Calculated properties

RuAsP in No. 10 | r2SCAN shifted to the HSE06 gap | computed excess of the optical onset over the energy gap 0.86 eV | direct absorption onset at α = 10 μm⁻¹ 1.99 eV | α_dir(589 nm) 19 per μm | ideal solar conversion efficiency of a 0.5 micron thick PV cell without phonon-assisted absorption 9.6 %
Fr2MnBr5 in I4mm | r2SCAN+U+rVV10 shifted to the HSE06 gap | computed excess of the optical onset over the energy gap 0.36 eV | direct absorption onset at α = 10 μm⁻¹ 1.62 eV | α_dir(589 nm) 19 per μm | ideal solar conversion efficiency of a 0.5 micron thick PV cell without phonon-assisted absorption 20.7 %
Cs3VF8 in No. 186 | r2SCAN shifted to the HSE06 gap | computed excess of the optical onset over the energy gap 0.06 eV | direct absorption onset at α = 10 μm⁻¹ 1.99 eV | ideal solar conversion efficiency of a 0.5 micron thick PV cell without phonon-assisted absorption 14.6 %
CsOsHBr6 in No. 2 | r2SCAN+rVV10 shifted to the HSE06 gap | computed excess of the optical onset over the energy gap 0.06 eV | direct absorption onset at α = 10 μm⁻¹ 1.65 eV | α_dir(589 nm) 5.3 per μm | ideal solar conversion efficiency of a 0.5 micron thick PV cell without phonon-assisted absorption 30.1 %
post-spinel Mn3O4 | r2SCAN+U shifted to the HSE06 gap | computed excess of the optical onset over the energy gap 0.05 eV | direct absorption onset at α = 10 μm⁻¹ 2.75 eV | α_dir(589 nm) 0.00 per μm | ideal solar conversion efficiency of a 0.5 micron thick PV cell without phonon-assisted absorption 10.7 %
Sr3CeTh2As6 in No. 12 | r2SCAN+rVV10 shifted to the HSE06 gap | computed excess of the optical onset over the energy gap 0.58 eV | direct absorption onset at α = 10 μm⁻¹ 1.60 eV | α_dir(589 nm) 33 per μm | ideal solar conversion efficiency of a 0.5 micron thick PV cell without phonon-assisted absorption 16.7 %
CsLi2P in R-3m | r2SCAN+rVV10 shifted to the HSE06 gap | computed excess of the optical onset over the energy gap 0.56 eV | direct absorption onset at α = 10 μm⁻¹ 2.63 eV | α_dir(589 nm) 4.1 per μm | ideal solar conversion efficiency of a 0.5 micron thick PV cell without phonon-assisted absorption 20.9 %
ordered AgTe0.5Se0.5S in No. 9 | r2SCAN+rVV10 shifted to the HSE06 gap | computed excess of the optical onset over the energy gap 0.27 eV | direct absorption onset at α = 10 μm⁻¹ 2.14 eV | α_dir(589 nm) 7.3 per μm | ideal solar conversion efficiency of a 0.5 micron thick PV cell without phonon-assisted absorption 22.1 %
Ra4Cu2Sc2O9 in No. 69 | r2SCAN shifted to the HSE06 gap | computed excess of the optical onset over the energy gap 0.10 eV | direct absorption onset at α = 10 μm⁻¹ 2.56 eV | α_dir(589 nm) 0.00 per μm | ideal solar conversion efficiency of a 0.5 micron thick PV cell without phonon-assisted absorption 13.9 %
Ruddlesden–Popper Cs3Pb2Br7 | r2SCAN+rVV10 shifted to the HSE06 gap | computed excess of the optical onset over the energy gap 0.00 eV | direct absorption onset at α = 10 μm⁻¹ 3.19 eV | α_dir(589 nm) 0.00 per μm | ideal solar conversion efficiency of a 0.5 micron thick PV cell without phonon-assisted absorption 10.7 %
AgGa2Te3I in No. 8 | r2SCAN+rVV10 shifted to the HSE06 gap | computed excess of the optical onset over the energy gap 0.39 eV | direct absorption onset at α = 10 μm⁻¹ 2.64 eV | α_dir(589 nm) 3.5 per μm | ideal solar conversion efficiency of a 0.5 micron thick PV cell without phonon-assisted absorption 25.5 %
BaCa2Te3 in P-3m1 | r2SCAN+rVV10 shifted to the HSE06 gap | computed excess of the optical onset over the energy gap 0.88 eV | direct absorption onset at α = 10 μm⁻¹ 3.13 eV | α_dir(589 nm) 0.00 per μm | ideal solar conversion efficiency of a 0.5 micron thick PV cell without phonon-assisted absorption 3.0 %
Sr4BiAsO in No. 107 | r2SCAN shifted to the HSE06 gap + spin-orbit coupling | computed excess of the optical onset over the energy gap 0.11 eV | direct absorption onset at α = 10 μm⁻¹ 2.28 eV | α_dir(589 nm) 8.5 per μm | ideal solar conversion efficiency of a 0.5 micron thick PV cell without phonon-assisted absorption 29.0 %
Li3Rh2NpS6 in No. 12 | r2SCAN shifted to the HSE06 gap | computed excess of the optical onset over the energy gap 0.21 eV | direct absorption onset at α = 10 μm⁻¹ 1.50 eV | α_dir(589 nm) 37 per μm | ideal solar conversion efficiency of a 0.5 micron thick PV cell without phonon-assisted absorption 27.1 %
Hg-1212 (Ba2CaCu2HgO6) | r2SCAN shifted to the HSE06 gap | computed excess of the optical onset over the energy gap 0.91 eV | direct absorption onset at α = 10 μm⁻¹ 2.43 eV | α_dir(589 nm) 0.00 per μm | ideal solar conversion efficiency of a 0.5 micron thick PV cell without phonon-assisted absorption 7.9 %
C14H8N4S6 in P-1 | r2SCAN+rVV10 shifted to the HSE06 gap | computed excess of the optical onset over the energy gap 0.03 eV | direct absorption onset at α = 10 μm⁻¹ 3.32 eV | α_dir(589 nm) 0.14 per μm | ideal solar conversion efficiency of a 0.5 micron thick PV cell without phonon-assisted absorption 23.0 %
In3MoO7 in P21 | r2SCAN+U shifted to the HSE06 gap | computed excess of the optical onset over the energy gap 0.83 eV | direct absorption onset at α = 10 μm⁻¹ 3.55 eV | α_dir(589 nm) 0.19 per μm | ideal solar conversion efficiency of a 0.5 micron thick PV cell without phonon-assisted absorption 10.2 %
PrTm3S6 in No. 11 | r2SCAN shifted to the HSE06 gap (remark: 4f levels left out) | computed excess of the optical onset over the energy gap 0.69 eV | direct absorption onset at α = 10 μm⁻¹ 3.89 eV | α_dir(589 nm) 0.055 per μm | ideal solar conversion efficiency of a 0.5 micron thick PV cell without phonon-assisted absorption 10.2 %
FrNa2P in No. 59 | r2SCAN+rVV10 shifted to the HSE06 gap | computed excess of the optical onset over the energy gap 0.30 eV | direct absorption onset at α = 10 μm⁻¹ 1.99 eV | α_dir(589 nm) 12 per μm | ideal solar conversion efficiency of a 0.5 micron thick PV cell without phonon-assisted absorption 17.8 %
Cd2MnTe3 in No. 156 | r2SCAN+rVV10 shifted to the HSE06 gap | computed excess of the optical onset over the energy gap 0.08 eV | direct absorption onset at α = 10 μm⁻¹ 2.84 eV | α_dir(589 nm) 1.3 per μm | ideal solar conversion efficiency of a 0.5 micron thick PV cell without phonon-assisted absorption 20.3 %
Tl3SmBi2S6 in C2/m | r2SCAN+rVV10 shifted to the HSE06 gap (remark: 4f levels left out) | computed excess of the optical onset over the energy gap 0.59 eV | direct absorption onset at α = 10 μm⁻¹ 2.52 eV | α_dir(589 nm) 0.62 per μm | ideal solar conversion efficiency of a 0.5 micron thick PV cell without phonon-assisted absorption 14.0 %
MoOBr3 in No. 14 | r2SCAN+U+rVV10 shifted to the HSE06 gap | computed excess of the optical onset over the energy gap 0.44 eV | direct absorption onset at α = 10 μm⁻¹ 2.42 eV | α_dir(589 nm) 5.9 per μm | ideal solar conversion efficiency of a 0.5 micron thick PV cell without phonon-assisted absorption 18.5 %
RbNaZn2Sb2 in P-3m1 | r2SCAN+rVV10 shifted to the HSE06 gap | computed excess of the optical onset over the energy gap 0.15 eV | direct absorption onset at α = 10 μm⁻¹ 1.83 eV | α_dir(589 nm) 12 per μm | ideal solar conversion efficiency of a 0.5 micron thick PV cell without phonon-assisted absorption 28.5 %
Rb2PrErTe4 in P2/m | r2SCAN+rVV10 shifted to the HSE06 gap (remark: 4f levels left out) | computed excess of the optical onset over the energy gap 0.69 eV | direct absorption onset at α = 10 μm⁻¹ 2.80 eV | α_dir(589 nm) 0.18 per μm | ideal solar conversion efficiency of a 0.5 micron thick PV cell without phonon-assisted absorption 11.4 %